Simulation summary

Q: What does vdW-DF give for GaAlO3 (R3c, no. 161) (remark: doubtful: it includes the strain energy of another functional's geometry)?
A: The ΔHf is -2.47 eV atom⁻¹.

Task: estimate the GGA-PBEsol result for VTiCN (R3m).
Answer: ΔHf -1.18 eV atom⁻¹

Q: What does MACE-MPA-0 (machine-learned potential) give for Sc3BiO6 (R3, no. 146)?
A: The ΔHf is -3.06 eV atom⁻¹.

Q: What does DFT-LDA give for ordered Ge0.8Si0.2 (C2/m, no. 12) (remark: doubtful: it includes the strain energy of another functional's geometry)?
A: The ΔHf is 0.02 eV atom⁻¹.

Task: estimate the GGA-PBE result for Nb3InN4 (Pm-3m) (remark: doubtful: it includes the strain energy of another functional's geometry).
Answer: ΔHf -0.43 eV atom⁻¹

Q: What does GGA-PBEsol give for SrPtZnGa (R3m, no. 160)?
A: The ΔHf is -0.61 eV atom⁻¹.

Q: What does PET-OMAD-S (machine-learned potential) give for ordered Sn1.5Ge1.5N4 (Pm, no. 6)?
A: The ΔHf is 0.05 eV atom⁻¹.

Q: What does GGA-PBEsol give for ThPt3 (P63/mmc, no. 194)?
A: The ΔHf is -1.06 eV atom⁻¹.